When In4As2PSb (I-4) is calculated with MACE-MPA-0 (machine-learned potential), the VRH shear modulus G is 20.00 GPa, the isotropic Young's modulus in the Voigt–Reuss–Hill (VRH) scheme is 53.03 GPa, the highest Γ-point phonon frequency of the simulation cell is 285.9 cm^-1, the energy of mixing ΔE_mix (reference states: In4P3Sb and In4As3Sb, both in space group I-42m) is -0.729 meV atom⁻¹, the VRH Poisson's ratio is 0.326 and the Vickers hardness H_V from an empirical formula is 3.020 GPa. We ran PET-OMat-S (machine-learned potential) on Co2Ni3Cu2 intermetallic (R3m) and found that its VRH shear modulus G is 80.59 GPa, its isotropic Young's modulus in the Voigt–Reuss–Hill (VRH) scheme is 210.8 GPa, its second-order elastic constant C11 is 325.9 GPa, its second-order elastic constant C12 is 129.9 GPa, its second-order elastic constant C13 is 99.36 GPa and its second-order elastic constant C33 is 336.0 GPa.